Computed values

At the HSE06 level, the tetragonal Cu2MnMgS4(1 0 0) surface (#121) (5.3 Å thick layer) (remark: doubtful) shows a calculated VBM–CBM gap of 0.35 eV. According to optB88-vdW, ScHf2Zn9 (C2/m) has a DOS within ~0.4 eV of EF of 0.643 states/eV per atom. According to HSE06, a (001) film of In2IrSr (approximately 8 Å thick, with Cd on the outermost In sites) has a workfunction of 3.52 eV. According to r2SCAN, a neutral v_Al center (4-fold site) in triclinic AlGa3N2P2 (#1) (32-atom simulation cell) (remark: doubtful: the result may have an error that comes from the set-up or the analysis) has an average outward movement of the atoms coordinating the defect site of 0.607 Å. At the HSE06 level, the tetragonal AgZrHf(1 0 0) surface (#107) (8.0 Å thick layer) shows a workfunction of 3.28 eV. According to PBEsol, the (11-20) surface of RbHgTlCl6 (P312) (13.6 Å film) has an E_vac − E_VBM of 7.41 eV. At the MACE-MPA-0 (machine-learned potential) level, tetragonal Ru4MoTi5 (#123) shows a formation energy from the elements of -0.64 eV per atom. According to r2SCAN+rVV10, tetragonal Zn2NbMg (#123) has a DOS within ~0.2 eV of EF of 0.291 states/eV per atom and an avg. Fermi velocity vF of 5.802 10⁵ m/s.